Ga3AlB2N6 (P-6m2) by r2SCAN+D3(BJ) (remark: doubtful: it includes the strain energy of another functional's geometry) → ΔH_f 0.0 eV atom⁻¹
monoclinic Pb4SeTe3 (C2/m) by SCAN (remark: doubtful: it includes the strain energy of another functional's geometry) → ΔH_f -0.4 eV atom⁻¹